DFT results

Q: What does r2SCAN + one-dimensional multiphonon theory with HSE06 coupling give for Si_C–H_i in 4H-SiC (at the h site of C, total magnetic moment 0 μ_B for q = +1 and 1 μ_B for q = 0, metastable configuration for q = +1) (remark: one charge is never the lowest (negative U); one vibration describes it poorly; such values missed their lab check badly, and real capture can be far faster)?
A: The direct NMP hole capture cross section, 300 K, charge state 0 is 5.3e-17 cm².

Task: estimate the r2SCAN + one-dimensional multiphonon theory with HSE06 coupling result for Te_As–Va_Ga in GaAs (net magnetization 1 μB (q = -1), 0 μB (q = -2)) (remark: depends on the cell's size; other routes probably dominate; such values missed their lab check badly, and real capture can be far faster).
Answer: σn (direct multiphonon, 300 K, q = -1) 9.4e-22 cm²

Q: What does HISS + one-dimensional multiphonon theory with HSE06 coupling give for N on Si's site next to interstitial O in diamond cubic Si (space group Fd-3m) (net spin 1 μB at charge 0 and 0 μB at charge -1) (remark: such values missed their lab check badly, and real capture can be far faster)?
A: The σn (direct multiphonon, 300 K, q = 0) is 2e-14 cm².

Task: estimate the HISS + one-dimensional multiphonon theory with HSE06 coupling result for Ca_Hf–H_i in m-HfO2 (net spin moment: 1 μB for charge -2, 0 μB for charge -3, metastable defect configuration for charge -2) (remark: one charge is never the lowest (negative U); the pair isn't bound at some charges; depends on where the coupling is taken; such values missed their lab check badly, and real capture can be far faster).
Answer: σn (direct multiphonon, 300 K, q = -2) 3.1e-19 cm²

Task: estimate the r2SCAN + one-dimensional multiphonon theory with HSE06 coupling result for a Cr_Al center in AlN (net magnetization 2 μB (q = +1), 3 μB (q = 0)) (remark: other routes probably dominate; such values missed their lab check badly, and real capture can be far faster).
Answer: direct NMP hole capture cross section, 300 K, charge state 0 7.1e-23 cm²

Q: What does HISS + one-dimensional multiphonon theory with HSE06 coupling give for Br on O's site in beta-Ga2O3 (space group C2/m) (on the O site with 3 Ga neighbours at a mean 1.91 Å, net spin 0 μB at charge +3 and 1 μB at charge +2) (remark: one charge is never the lowest (negative U); one vibration describes it poorly; from an extrapolated curve; other routes probably dominate; such values missed their lab check badly, and real capture can be far faster)?
A: The σn (direct multiphonon, 300 K, q = +3) is 7.7e-16 cm².

Q: What does HISS + one-dimensional multiphonon theory with HSE06 coupling give for W_Hf–H_i in ordered Hf0.5Zr0.5O2 (space group Pc) (net spin moment: 1 μB for charge 0, 2 μB for charge -1, metastable defect configuration for charge 0) (remark: such values missed their lab check badly, and real capture can be far faster)?
A: The σn (direct multiphonon, 300 K, q = 0) is 1.7e-16 cm².

Task: estimate the DD-r2SCAN + one-dimensional multiphonon theory with HSE06 coupling result for W on In's site next to Zn on Ga's site in InGaZnO4 (space group P2/m) (with its cations ordered, on the In site with 6 O neighbours at a mean 2.19 Å, net spin 1 μB at charge +1 and 2 μB at charge 0, in a metastable form at charge +1) (remark: other routes probably dominate; such values missed their lab check badly, and real capture can be far faster).
Answer: σn (direct multiphonon, 300 K, q = +1) 8.5e-15 cm²

Q: What does HSE06 + one-dimensional multiphonon theory give for a Mg_Zr center in monoclinic ZrO2 (space group P21/c) (net magnetization 1 μB (q = -1), 0 μB (q = -2)) (remark: one charge is never the lowest (negative U); the host also self-traps holes; from an extrapolated curve; near or past the s-wave limit, so it only shows fast capture; such values missed their lab check badly, and real capture can be far faster)?
A: The direct NMP hole capture cross section, 300 K, charge state -2 is 2.7e-12 cm², the direct NMP hole capture cross section, 150 K, charge state -2 is 6.1e-12 cm², the direct NMP hole capture cross section, 450 K, charge state -2 is 1.6e-12 cm², the hole capture coefficient Cp at 300 K by direct multiphonon capture, initial charge state -2 is 1.7e-05 cm³/s and the Ea(σp) near 300 K, q = -2 before capture is -0.03 eV.

Q: What does HISS + one-dimensional multiphonon theory with HSE06 coupling give for a Pt_Ge center in rutile GeO2 (space group P42/mnm) (net magnetization 1 μB (q = +1), 0 μB (q = 0)) (remark: such values missed their lab check badly, and real capture can be far faster)?
A: The direct NMP hole capture cross section, 300 K, charge state 0 is 8.5e-15 cm².

Q: What does r2SCAN + one-dimensional multiphonon theory with HSE06 coupling give for F_O–H_i in alpha-quartz SiO2 (net magnetization 1 μB (q = -1), 0 μB (q = -2)) (remark: it has rearranged away from the named sites; one charge is never the lowest (negative U); the pair isn't bound at some charges; one vibration describes it poorly; the repulsion is overstated; such values missed their lab check badly, and real capture can be far faster)?
A: The σn (direct multiphonon, 300 K, q = -1) is 3.5e-20 cm².

Q: What does HISS + one-dimensional multiphonon theory with HSE06 coupling give for an Y_Ti center in anatase TiO2 (space group I41/amd) (net magnetization 1 μB (q = 0), 0 μB (q = -1)) (remark: the same atoms are lower as another defect; the host also self-traps holes; near or past the s-wave limit, so it only shows fast capture; such values missed their lab check badly, and real capture can be far faster)?
A: The direct NMP hole capture cross section, 300 K, charge state -1 is 4.6e-14 cm².

Q: What does HISS + one-dimensional multiphonon theory with HSE06 coupling give for P_Ge–Sb_Ge in Ge (net magnetization 0 μB (q = +2), 1 μB (q = +1)) (remark: one charge is never the lowest (negative U); the pair isn't bound at some charges; such values missed their lab check badly, and real capture can be far faster)?
A: The direct NMP hole capture cross section, 300 K, charge state +1 is 1.8e-18 cm².

Q: What does HSE06 + one-dimensional multiphonon theory give for Au on Cd's site in zinc-blende CdTe (space group F-43m) (net spin 1 μB at charge 0 and 0 μB at charge -1) (remark: from an extrapolated curve; such values missed their lab check badly, and real capture can be far faster)?
A: The direct NMP hole capture cross section, 300 K, charge state -1 is 1.7e-14 cm², the direct NMP hole capture cross section, 150 K, charge state -1 is 2.4e-15 cm², the direct NMP hole capture cross section, 450 K, charge state -1 is 3.6e-14 cm², the hole capture coefficient Cp at 300 K by direct multiphonon capture, initial charge state -1 is 2.2e-07 cm³/s and the Ea(σp) near 300 K, q = -1 before capture is 0.06 eV.

Q: What does HISS + one-dimensional multiphonon theory with HSE06 coupling give for Be_Ga–Zn_Ga in GaN (net magnetization 1 μB (q = +1), 0 μB (q = 0)) (remark: one charge is never the lowest (negative U); other routes probably dominate; such values missed their lab check badly, and real capture can be far faster)?
A: The σn (direct multiphonon, 300 K, q = +1) is 2.2e-21 cm².

Task: estimate the r2SCAN + one-dimensional multiphonon theory with HSE06 coupling result for a Co_Al center in rhombohedral AlLaO3 (space group R-3c) (net magnetization 1 μB (q = +1), 0 μB (q = 0)) (remark: other routes probably dominate; such values missed their lab check badly, and real capture can be far faster).
Answer: direct NMP hole capture cross section, 300 K, charge state 0 2.1e-17 cm²